DFT results

monoclinic Ca₂LaNbO₆ (calcium lanthanum niobium oxide) (No. 7)
functional: GW (G₀W₀@r2SCAN)
calculated largest energy gap near the Fermi level: 5.584 eV
calculated energy separation between the highest filled and lowest empty states: 5.584 eV

monoclinic RbNa₄I₅ (rubidium sodium iodide) (No. 12), neutral antisite iodine on the sodium sublattice (site 1 of 2), 30-atom simulation cell
functional: PBE0
remark: doubtful
calculated largest energy gap near the Fermi level: 3.070 eV